Calculated properties

| crystal | system | method | remark | bulk-referenced out-of-plane strain between cation planes 1 and 2 (labeled from the face with positive bound polarization charge) [%] | bulk-referenced out-of-plane strain between cation planes 2 and 3 (labeled from the face with positive bound polarization charge) [%] | bulk-referenced out-of-plane strain between cation planes 3 and 4 (labeled from the face with positive bound polarization charge) [%] | bulk-referenced out-of-plane strain between cation planes 4 and 5 (labeled from the face with positive bound polarization charge) [%] | bulk-referenced out-of-plane strain between cation planes 5 and 6 (labeled from the face with positive bound polarization charge) [%] | bulk-referenced out-of-plane strain between cation planes 6 and 7 (labeled from the face with positive bound polarization charge) [%] |
|---|---|---|---|---|---|---|---|---|---|
| substrate-free HfO2 film with a thickness of 12 cation layers, cut parallel to the (101) plane of the polar Pca21 crystal | c as polar axis, positive polar surface functionalized with OH⁻ and negative one with H⁺, areal density 1 per 36 Å² each | r²SCAN+rVV10 | not checked against measurements | -9.5 | 1.1 | 0.5 | -0.4 | -0.4 | 0.1 |